DFT results

DFT (r2SCAN) gives Ga2PtRhLa in P4/nmm a colour parameter L* of 77, a redness (a*) of 2, a b* value of 1 and a colour coordinate C* (CIELAB) of 2.
DFT (r2SCAN) gives Ru4NbY3 in P4/mmm a colour parameter L* of 76, a redness (a*) of 1, a b* value of 4 and a colour coordinate C* (CIELAB) of 4.
DFT (r2SCAN) predicts that Ag3Cu2Pd7 in Fmmm has a colour parameter L* of 83, a redness (a*) of 0.00, a b* value of 5 and a colour coordinate C* (CIELAB) of 5.
DFT (r2SCAN) gives TmNi10Si2 in P4/nmm a colour parameter L* of 82, a redness (a*) of 0.00, a b* value of 1 and a colour coordinate C* (CIELAB) of 1.
r2SCAN+U predicts that IrNiO4 in I41md has a colour parameter L* of 70, a redness (a*) of -1, a b* value of 9 and a colour coordinate C* (CIELAB) of 9.
DFT (r2SCAN) gives Zn3Au2Ca3 in Cmcm a colour parameter L* of 84, a redness (a*) of -2, a b* value of 5 and a colour coordinate C* (CIELAB) of 5.
DFT (r2SCAN) gives Al3PdRhNiZr3 in P-6 a colour parameter L* of 81, a redness (a*) of -2, a b* value of 5 and a colour coordinate C* (CIELAB) of 6.
DFT (r2SCAN) predicts that OsNi3La2Si4 in P-4m2 has a colour parameter L* of 76, a redness (a*) of -2, a b* value of 2 and a colour coordinate C* (CIELAB) of 3.
DFT (r2SCAN) predicts that Ti4N5 in I4/m has a colour parameter L* of 69, a redness (a*) of -2, a b* value of 6 and a colour coordinate C* (CIELAB) of 6.
DFT (r2SCAN) predicts that Al2MnTi in P4/mmm has a colour parameter L* of 76, a redness (a*) of 0.00, a b* value of 4 and a colour coordinate C* (CIELAB) of 4.
DFT (r2SCAN) predicts that Heusler Ni2MnSn in Fm-3m has a colour parameter L* of 71, a redness (a*) of 4, a b* value of 7 and a colour coordinate C* (CIELAB) of 9.
DFT (r2SCAN) predicts that Ni3ScP2 in C2/m has a colour parameter L* of 75, a redness (a*) of 0.00, a b* value of 3 and a colour coordinate C* (CIELAB) of 3.